Calculated properties

| crystal | space group | system | functional | remark | result |
|---|---|---|---|---|---|
| monoclinic Ga2O3 | - | Be(Ga) center, charge +1, spin 1, on the Ga site with 4 O at a mean 1.84 Å, about C1 symmetry, nucleus: Be with 4 O at 1.59 to 1.79 Å, part of the defect, 1.79 Å from the atom with the most spin | PBEsol on HSE06 geometries | a lower, rearranged state exists | ⁹Be Fermi contact parameter 2.45 MHz; ⁹Be anisotropic hyperfine parameter b (A∥ = a + 2b) 0.41 MHz; CQ(⁹Be) -0.74 MHz; spin density integrated over the atom's Voronoi cell -0.012 electrons |
| cubic diamond (C) | - | V(C)–Be(C) complex, charge -3, spin 1/2, about Cs symmetry, nucleus: Be with 3 C at 1.78 to 1.82 Å, part of the defect, 2.2 Å from the atom with the most spin | r2SCAN on HSE06 geometries | - | ⁹Be Fermi contact parameter 8.99 MHz; ⁹Be anisotropic hyperfine parameter b (A∥ = a + 2b) 0.53 MHz; CQ(⁹Be) 0.34 MHz; spin density integrated over the atom's Voronoi cell -0.006 electrons |
| h-BN | P63/mmc | Al on B's site next to Be on B's site, at the measured lattice, charge 0, spin 1/2, about C1 symmetry, nucleus: Be with 3 N at 1.54 to 1.59 Å, part of the defect, 1.59 Å from the atom with the most spin | HSE06 hybrid DFT | - | ⁹Be Fermi contact parameter 5.08 MHz; ⁹Be anisotropic hyperfine parameter b (A∥ = a + 2b) -1.70 MHz; CQ(⁹Be) 2.32 MHz; η 0.56; spin density integrated over the atom's Voronoi cell 0.006 electrons; s contribution to the site's PAW-sphere spin magnetisation -0.004 electrons |
| 4H-SiC | - | P(Si)–Be(Si) complex, 4H polytype, charge 0, spin 1/2, on the hexagonal site of Si and the quasi-cubic site of Si, about C1 symmetry, nucleus: Be with 3 C at 1.81 to 1.87 Å, part of the defect, 2.28 Å from the atom with the most spin | DD-PBE0 on HSE06 geometries | - | ⁹Be Fermi contact parameter 2.08 MHz; ⁹Be anisotropic hyperfine parameter b (A∥ = a + 2b) -1.41 MHz; CQ(⁹Be) 1.60 MHz; spin density integrated over the atom's Voronoi cell 0.056 electrons |